DFT results

1. bare (0001) face of ruthenium, butanethiol adsorbed, 1.01 nm² surface unit cell: r2SCAN+rVV10 d_min(S_molecule–Ru_surface) 2.30 Å, total Bader charge of the adsorbed molecule -0.01 e